Calculated properties

Task: estimate the PBEsol result for the rubidium tin arsenide RbSnAs (space group No. 160).
Answer: reciprocal of the direction-averaged inverse hole effective mass 0.232 m₀, G_VRH 17.05 GPa, E_VRH 42.38 GPa, elastic constant C11 55.38 GPa and elastic constant C12 17.30 GPa

Q: What does mBJ give for the yttrium scandium indium nitride Y2ScInN4 (space group No. 65)?
A: The reciprocal of the direction-averaged inverse hole effective mass is 0.490 m₀.

Task: estimate the r2SCAN result for the cesium indium selenide CsInSe2 (space group No. 119).
Answer: reciprocal of the direction-averaged inverse hole effective mass 1.142 m₀

Q: What does rVV10 give for Al2SnSi3O11 (space group P1)?
A: The reciprocal of the direction-averaged inverse hole effective mass is 3.664 m₀, the G_VRH is 30.82 GPa, the E_VRH is 77.98 GPa, the maximum zone-centre vibrational frequency of the computational cell is 1056 cm-1 and the Voigt-Reuss-Hill Poisson ratio ν_VRH is 0.265.

Task: estimate the rVV10 result for the hafnium zirconium tin sulfide HfZrSnS6 (space group No. 8).
Answer: reciprocal of the direction-averaged inverse hole effective mass 0.649 m₀, G_VRH 20.90 GPa, E_VRH 52.65 GPa, maximum zone-centre vibrational frequency of the computational cell 318.8 cm-1, formation energy referenced to the C2/m phases of Zr2SnS6 and Hf2SnS6 0.157 meV/atom and Voigt-Reuss-Hill Poisson ratio ν_VRH 0.259

Task: estimate the LDA+U result for Br1 Cd1 Cl5 Fr2 Mn1 (space group No. 8) (remark: doubtful).
Answer: reciprocal of the direction-averaged inverse hole effective mass 1.876 m₀

Q: What does r2SCAN give for BaSe3 (space group Pc) (remark: doubtful: it relaxed to a cell whose proportions differ from the given one's by over 8%)?
A: The reciprocal of the direction-averaged inverse hole effective mass is 0.705 m₀, the G_VRH is 6.65 GPa, the E_VRH is 18.35 GPa, the Voigt-Reuss-Hill Poisson ratio ν_VRH is 0.380 and the longitudinal sound speed in the polycrystalline material is 2.680 km/s.

Q: What does AM05 give for the lithium zinc scandium oxide LiZn2ScO4 (space group No. 121)?
A: The reciprocal of the direction-averaged inverse hole effective mass is 2.772 m₀.

Q: What does PBEsol give for the cesium lithium tin chloride CsLiSnCl6 (space group No. 149) (remark: doubtful)?
A: The reciprocal of the direction-averaged inverse hole effective mass is 5.064 m₀.

Q: What does HSE06 give for Ag2 Hg1 S2 Sn1 Te2 (space group No. 42) (remark: doubtful)?
A: The reciprocal of the direction-averaged inverse hole effective mass is 0.515 m₀.

Q: What does PBEsol give for aluminum orthoniobate (space group No. 109)?
A: The reciprocal of the direction-averaged inverse hole effective mass is 1.772 m₀, the G_VRH is 110.7 GPa, the E_VRH is 284.6 GPa, the total energy with respect to the C2/m structure is 59.73 meV/atom and the Voigt-Reuss-Hill Poisson ratio ν_VRH is 0.285.

Q: What does PBEsol give for Al1 B1 Ba1 O6 Sn1 (space group No. 146) (remark: doubtful)?
A: The reciprocal of the direction-averaged inverse hole effective mass is 3.903 m₀.